With DFT (r2SCAN), we obtain for Au8In2Ga (Immm) an interband ε2 (3 eV) of 8.0 and an interband ε2 (5 eV) of 4.2.

With DFT (r2SCAN), we obtain for La3CuAl2O9 (#164) an energy above hull of 45 meV/atom, a cohesive energy of 6.35 eV/atom and a density of 6.78 g/cm³.

With r²SCAN+U shifted to the HSE06 gap, we obtain for Lu2MgCrO6 (#2) a refractive index at long wavelengths of 2.14, an electronic permittivity of 4.60, a refractive index at 589 nm of 2.24, a birefringence at long wavelengths of 0.191, a birefringence at 589 nm of 0.295 and an onset of direct absorption at 1 per μm of 2.71 eV.

Calculations on AsTeSe3 (#11) with r²SCAN+rVV10 (remark: metallic, and in good metals electrons carry most of the heat) yield a bulk over shear modulus of 2.24, a longitudinal sound speed of 3.01 km/s, a transverse sound speed of 1.59 km/s, a mean sound speed of 1.78 km/s, a Debye temperature of 178 K and a minimum lattice thermal conductivity of 0.39 W/(m K).

Calculations on RbCu(CO3)2 (#148) with DFT (r2SCAN) yield a hole mass (in the ab plane) of 2.6 m_e.

With DFT (r2SCAN), we obtain for Ag3Sc3HfSe8 (R-3m) a shear modulus of 16.6 GPa, a Young's modulus of 45.5 GPa, a Poisson ratio of 0.37, a density of 6.03 g/cm³, a hydrostatic bulk modulus of 57.0 GPa and a universal anisotropy index of 5.2.

With r²SCAN+U shifted to the HSE06 gap, we obtain for Ca3Co2Te2O12 (P1) an onset of direct absorption at 1 per μm of 3.02 eV, a calculated onset above band gap of 0.11 eV, an onset of direct absorption at 10 per μm of 3.11 eV, a direct absorption at 589 nm of 0.00 per μm and an efficiency of an ideal solar cell 0.5 μm thick by direct absorption of 4.1 %.

Calculations on MgGeWO6 (#163) with DFT (r2SCAN) yield a mean Bader basin volume (Mg) of 5.1 Å³, a mean Bader basin volume (Ge) of 5.9 Å³, a mean Bader basin volume (W) of 8.5 Å³ and a mean Bader basin volume (O) of 12.9 Å³.

Calculations on ScZr5Ni6 (#71) with DFT (r2SCAN) yield a volume of 16 Å³/atom.

Calculations on Ta3WMn8 (#1) with DFT (r2SCAN) yield a resistivity times mean free path along worst axis of 24.0 ×10⁻¹⁶ Ω m² and a spin polarisation of current of 10 %.

With r²SCAN+rVV10, we obtain for BiSn3S6 (#11) (remark: metallic, and in good metals electrons carry most of the heat) a bulk over shear modulus of 2.11, a longitudinal sound speed of 3.30 km/s, a transverse sound speed of 1.78 km/s, a mean sound speed of 1.99 km/s, a Debye temperature of 204 K and a minimum lattice thermal conductivity of 0.45 W/(m K).

Calculations on CaFeRhGe2 (#119) with DFT (r2SCAN) yield a states at the Fermi level per eV per atom of its element (Ca 3d) of 0.17, a states at the Fermi level per eV per atom of its element (Fe 3d) of 0.74, a states at the Fermi level per eV per atom of its element (Rh 4d) of 0.40, a states at the Fermi level per eV per atom of its element (Ge 4s) of 0.022 and a states at the Fermi level per eV per atom of its element (Ge 4p) of 0.19.

With r²SCAN+rVV10, we obtain for C12H12Br4N2O4 (#15) an electron density of states mass of 7.9 m_e, an effective density of conduction states at 300 K of 5.5e+20 per cm³, a distance to the next conduction band of 0.00 eV, a hole mass of 2.4 m_e, a hole density of states mass of 3.1 m_e and an effective density of valence states at 300 K of 1.4e+20 per cm³.

With hybrid DFT (HSE06), we obtain for CrF6 (#148) a calculated band gap of 3.4 eV.

Calculations on C4H2N4S4 (C2/c) with r²SCAN+rVV10 yield a distance to the next valence band of 0.00 eV.

Calculations on ZrO(SO4) (#15) with DFT (r2SCAN) yield a r2SCAN gap without the coupling of 4.69 eV.